Substitutional Ge on the As site (5-fold site) in Ca2Ni3As4 (space group P4mm, #99) (1 out of 16) was studied in DFT-PBEsol, where its substitution energy equals 0.4 eV.
Within DFT-HSE06, Sr substituting for Mg (4-fold site) in Mg3BN3 (space group P4/mmm) (1 in 12) (remark: doubtful: it includes the strain energy of another functional's geometry) is found to have a substitution energy of 2.2 eV.
Hf substituting for Sr (next to 4 In and 3 Sn) in Sr2InSn (space group P21/m) (1 in 16) was studied in r²SCAN+D3(BJ)-ATM (remark: doubtful: it includes the strain energy of another functional's geometry), where its substitution energy equals 2.1 eV.
Substitutional Br on the Se site in Cd2SSe (space group P-4m2, #115) (1 out of 8) was studied in DFT (LDA) (remark: doubtful: it includes the strain energy of another functional's geometry), where its substitution energy equals 0.2 eV.
P substituting for Se (next to 4 Hg) in Hg2ZnSe3 (space group P3m1) (1 in 12) was studied in WC (remark: doubtful: it includes the strain energy of another functional's geometry), where its substitution energy equals 1.1 eV.
Within SevenNet-l3i5 (machine-learned potential), substitutional Hf on the Ta site in TiTaCo2Al4 (space group P4mm, #99) (1 out of 4) (remark: doubtful: it relaxed to a cell whose proportions differ from the given one's by over 8%) is found to have a substitution energy of -0.2 eV.
Within mBEEF, substitutional Sb on the Si site (next to 6 Ni and 2 Si) in PtNi3Si4 (space group P21/m, #11) (1 out of 16) (remark: doubtful: it includes the strain energy of another functional's geometry) is found to have a substitution energy of 1.1 eV.
Within DFT-PBEsol, substitutional Ti on the Co site in Heusler MnCo2Si (1 out of 16) (remark: doubtful) is found to have a substitution energy of 0.7 eV.
Within DFT-PBEsol, substitutional P on the C site in dititanium carbide (space group R-3m, #166) (1 out of 12) (remark: doubtful: it relaxed to a cell whose proportions differ from the given one's by over 8%) is found to have a substitution energy of 0.6 eV.
Substitutional S on the Te site (site 2 of 5) in SnGe7Se3Te5 (space group Pm, #6) (1 out of 10) was studied in r²SCAN+rVV10 (remark: doubtful: it includes the strain energy of another functional's geometry), where its substitution energy equals -0.4 eV.
Within r²SCAN+SOC, V substituting for Ti in SrTiSn3 (space group P63/mmc) (1 in 6) (remark: doubtful: it includes the strain energy of another functional's geometry) is found to have a substitution energy of 0.7 eV.
Substitutional Sb on the Si site in CdSiN2 (space group I-42d, #122) (1 out of 8) was studied in DFT-HSE06 (remark: doubtful: it includes the strain energy of another functional's geometry), where its substitution energy equals 6.0 eV.
Within DFT-r2SCAN, substitutional Ge on the Sn site (site 1 of 2) in InSn3Te4 (space group P4/mmm, #123) (1 out of 12) is found to have a substitution energy of 0.6 eV.
Substitutional P on the Ge site in La6SiGe2Se3 (space group P-1, #2) (1 out of 6) was studied in GAM (remark: doubtful: it includes the strain energy of another functional's geometry), where its substitution energy equals -1.8 eV.
Within DFT (LDA), substitutional F on the C site in Nb3Al2C (space group P4132, #213) (1 out of 4) (remark: doubtful: it includes the strain energy of another functional's geometry) is found to have a substitution energy of -0.9 eV.
Within DFT-PBEsol, Sn substituting for Ga (site 2 of 3) in InGa5Sb6 (space group P2) (1 in 10) (remark: doubtful) is found to have a substitution energy of 0.6 eV.
Substitutional Zn on the Si site in magnesium orthosilicate (space group Fd-3m, #227) (1 out of 8) was studied in PBEsol+D3(BJ) (remark: doubtful: it includes the strain energy of another functional's geometry), where its substitution energy equals 8.6 eV.
Within mBEEF, substitutional W on the Bi site in GeBi2Te4 (space group R-3m, #166) (1 out of 8) (remark: doubtful: it includes the strain energy of another functional's geometry) is found to have a substitution energy of 2.1 eV.
Within optPBE-vdW, substitutional Mn on the Fe site in D019 Fe3Ga (1 out of 18) (remark: doubtful: it includes the strain energy of another functional's geometry) is found to have a substitution energy of 0.4 eV.
Within vdW-DF-cx, substitutional Sb on the Bi site in Ba2BiTaO6 (space group R-3, #148) (1 out of 4) (remark: doubtful: it includes the strain energy of another functional's geometry) is found to have a substitution energy of 0.4 eV.
Within DFT-r2SCAN, substitutional Re on the Cu site (site 1 of 2) in famatinite (Cu3SbS4) (1 out of 12) (remark: doubtful) is found to have a substitution energy of 1.6 eV.
Within optB88-vdW, substitutional Br on the Te site in Hf6NiTe2 (space group P31m, #157) (1 out of 6) (remark: doubtful: it includes the strain energy of another functional's geometry) is found to have a substitution energy of 1.0 eV.
Within MACE-MPA-0+D3(BJ) (machine-learned potential), substitutional C on the N site (site 2 of 2) in Ga7N2P2As3 (space group P1, #1) (1 out of 4) is found to have a substitution energy of 1.8 eV.
Within PET-OMat-S (machine-learned potential), Ge substituting for Sb (site 6 of 6) in InAl5Sb6 (space group Pm) (1 in 12) is found to have a substitution energy of 0.6 eV.